{"formula": "BaCaIN(10-14) surface", "sg": "R3m, no. 160", "xc": "r2SCAN", "surface formation energy [J/m2]": 0.24}